{"formula": "monoclinic InAl3B4As8", "sg": "Cm", "case": "neutral antisite Al on the As sublattice (site 1 of 8), 48-atom host supercell, chemical potentials taken from the elemental phases", "xc": "r2SCAN meta-GGA", "ΔEf [eV]": 3.0}
{"formula": "monoclinic K2NaTlI4", "sg": "P2/m", "case": "Se on the I site (next to 3 K, 2 Na and 1 Tl), 1 in every 16 substituted", "xc": "PBE0", "calculated largest spacing between adjacent energy levels near the Fermi level [eV]": 2.654, "calculated highest occupied to lowest unoccupied eigenvalue gap [eV]": 1.832, "net spin magnetization integrated over the cell [μ_B]": 1, "largest local magnetic moment (spin contribution) [μ_B]": 0.408}
{"formula": "tetragonal Ti4Co(100) surface", "sg": "I4/m", "case": "film 7.0 angstroms in thickness", "xc": "HISS", "workfunction [eV]": 3.7}
{"formula": "rhombohedral Sc4Ir2In", "sg": "R-3m", "case": "neutral Sc vacancy (10-fold site), 49-atom host supercell, chemical potentials taken from the elemental phases", "xc": "SG4", "remark": "doubtful: it includes the strain energy of another functional's geometry", "ΔEf [eV]": 2.2}
{"formula": "trigonal HfPt3Se5Te3", "sg": "P3m1", "case": "As on the Se site (site 4 of 5), 1 in every 15 substituted", "xc": "r2SCAN+D3(BJ)", "a-axis length [Å]": 3.824, "unit-cell edge length c [Å]": 22.18, "mean dopant-site bond length (CN = 3) [Å]": 2.498, "change in cell volume per atom [%]": -0.514}
{"formula": "cubic cerium monoxide (CeO)", "sg": "Fm-3m", "case": "neutral O vacancy, 32 atoms per supercell", "xc": "r2SCAN meta-GGA", "DOS near EF (about ±0.4 eV) [states/eV per atom]": 1.878}
{"formula": "monoclinic Cu2Sb2Se5", "sg": "C2/m", "xc": "vdW-DF2", "softest optical mode frequency at q = 0 (negative if unstable) [cm-1]": 25.92}
{"formula": "trigonal Hf3TiBi2P2", "sg": "P3m1", "case": "Ge on the Bi site (next to 6 Hf), 1 in every 8 substituted", "xc": "rev-vdW-DF2", "remark": "doubtful: it includes the strain energy of another functional's geometry", "energy of substitution [eV]": -0.3}